DFT results

Au4InSnSb2 (I4/mmm), (100) surface, 14.1 Å film by MACE-MPA-0 (machine-learned potential) → specific surface energy 0.31 J/m2
CoNi3Cu4 (11-20) (R3m), film 4.9 angstroms in thickness by MACE-MPA-0 (machine-learned potential) → specific surface energy 1.97 J/m2
BaMgS2 (001) (Pmmn), film 9.4 angstroms in thickness by DFT (r2SCAN) → specific surface energy 0.43 J/m2
Y2ZnAl (110) (Fm-3m), film 12.6 angstroms in thickness by SevenNet-0 (machine-learned potential) → specific surface energy 0.89 J/m2